First-principles data

We ran r2SCAN on Cu3Zr4 (space group I4/mmm) (remark: the magnetic order is undecided) and found that its largest local moment is 0.40 μ_B, its net magnetization is 0.00 T, its modulus of the electron spin polarization P(EF) is 0.00 % and its ferromagnetic stabilization energy relative to the lowest competing magnetic order is -3 meV per magnetic atom.